DFT results

formula & case & theory & remark & photoluminescence linewidth at 0 K for recombination of a conduction-band electron with the defect in charge state +1 [eV] \\
\hline
baddeleyite-type HfO$_2$ & substitutional Ir on the Hf site, net spin moment: 0 μB for charge +1, 1 μB for charge 0 & HISS & the spin is unsure; a lower electronic state was found; such values missed their lab check & 0.58 \\